Simulation summary

Task: estimate the r²SCAN result for Sr2Ir2GaSn (space group P4mm).
Answer: ρ(300 K) 55.0 μΩ·cm

Task: estimate the r²SCAN result for CaMgCu (space group P4/nmm).
Answer: ρ(300 K) 8.9 μΩ·cm

Task: estimate the GGA-PBEsol result for TaCuZn2 (space group P4mm).
Answer: ρ(300 K) 11.4 μΩ·cm

Task: estimate the GGA-PBEsol result for La2PtAuZn4 (space group Amm2).
Answer: ρ(300 K) 42.7 μΩ·cm

Q: What does r²SCAN give for V6CoPd (space group Pm-3)?
A: The ρ(300 K) is 110.8 μΩ·cm.

Q: What does r²SCAN give for ScTe (space group P-6m2)?
A: The ρ(300 K) is 61.4 μΩ·cm.

Task: estimate the GGA-PBEsol result for NbMo2C2 (space group R-3m).
Answer: ρ(300 K) 21.0 μΩ·cm

Task: estimate the r²SCAN result for Ti2InAl (space group I-4m2).
Answer: ρ(300 K) 33.7 μΩ·cm

Task: estimate the GGA-PBEsol result for Zr3Mo2 (space group R-3m) (on the lattice of Ti3Mo2).
Answer: ρ(300 K) 26.3 μΩ·cm

Task: estimate the r²SCAN result for TaWRu (space group Amm2).
Answer: ρ(300 K) 46.7 μΩ·cm

Task: estimate the r²SCAN result for TiRhSn (space group P6_3/mmc) (on the lattice of TiRhGe).
Answer: ρ(300 K) 17.8 μΩ·cm

Task: estimate the GGA-PBEsol result for MgYIr2Ga2 (space group P-3m1).
Answer: ρ(300 K) 28.1 μΩ·cm

Task: estimate the r²SCAN result for La2LiZnSi2 (space group P-6m2) (on the lattice of La2CuZnSi2).
Answer: ρ(300 K) 142.6 μΩ·cm

Q: What does GGA-PBEsol give for RhCu (space group R-3m)?
A: The ρ(300 K) is 9.2 μΩ·cm.

Q: What does GGA-PBEsol give for Y2NiN2 (space group I4/mmm) (remark: doubtful)?
A: The ρ(300 K) is 31.5 μΩ·cm.

Task: estimate the r²SCAN result for Mg3TaRh4 (space group R-3m).
Answer: ρ(300 K) 9.7 μΩ·cm

Q: What does GGA-PBEsol give for Y3PdIn2Al3 (space group P-62m)?
A: The ρ(300 K) is 32.2 μΩ·cm.

Task: estimate the r²SCAN result for Hf4RuAlC2 (space group P-6m2).
Answer: ρ(300 K) 67.3 μΩ·cm

Q: What does r²SCAN give for hexagonal molybdenum phosphide (+2% biaxial strain in the (11-20) plane, other dimensions held)?
A: The ρ(300 K) is 13.2 μΩ·cm.

Task: estimate the r²SCAN result for Zr5MoC2N4 (space group P-6m2).
Answer: ρ(300 K) 49.5 μΩ·cm

Task: estimate the GGA-PBEsol result for IrCu3 (space group P-6m2).
Answer: ρ(300 K) 8.6 μΩ·cm

Task: estimate the GGA-PBEsol result for TaRh2Ga (space group I4/mmm).
Answer: ρ(300 K) 30.8 μΩ·cm

Task: estimate the r²SCAN result for La2NiSi (space group R3m) (on the lattice of La2NiGa).
Answer: ρ(300 K) 96.2 μΩ·cm

Q: What does r²SCAN give for ditungsten carbide (space group R-3m)?
A: The ρ(300 K) is 14.1 μΩ·cm.
Experiment gives W2C (phase not stated) a resistivity of 80 μΩ cm (approximate).

Task: estimate the r²SCAN result for Hf2ZrCN2 (space group I4/mmm).
Answer: ρ(300 K) 14.2 μΩ·cm

Task: estimate the GGA-PBEsol result for Ti4WRu (space group P4/mmm).
Answer: ρ(300 K) 58.2 μΩ·cm

Task: estimate the r²SCAN result for BaPdZnGa (space group R3m).
Answer: ρ(300 K) 37.2 μΩ·cm

Task: estimate the GGA-PBEsol result for Ti2PtIrCu2Al2 (space group P-4m2).
Answer: ρ(300 K) 85.7 μΩ·cm

Q: What does r²SCAN give for TaNbMo2P4 (space group Pmm2)?
A: The ρ(300 K) is 17.2 μΩ·cm.

Q: What does GGA-PBEsol give for SrPdSb (space group P6_3/mmc)?
A: The ρ(300 K) is 39.2 μΩ·cm.

Task: estimate the GGA-PBEsol result for RhPt (space group R-3m).
Answer: ρ(300 K) 6.8 μΩ·cm

Q: What does GGA-PBEsol give for Au4Sc (space group I4/m)?
A: The ρ(300 K) is 9.6 μΩ·cm.